Crystal & System & Functional & Remark & net Bader charge of the zirconium atom in the ground state [e] & net Bader charge of the core-ionized zirconium atom, core-hole charge included [e] & Range of initial-state Zr 3d5/2 core-level shifts among like atoms (max − min) [eV] \\
\hline
bare m-ZrO$_{2}$($\bar{1}$11) surface & surface Zr atom (bonded to 6 O, and to Cl of the adsorbate; 1.3 Å below the adsorbate-free surface's top heavy atom; one of 2 alike) beside intact adsorbed MoOCl4, adsorption density 0.75 nm⁻² & r2SCAN on r2SCAN+rVV10 geometries & partly dissociated, with a bond stretched by over 18% & 2.63 & 2.66 & 0.06 \\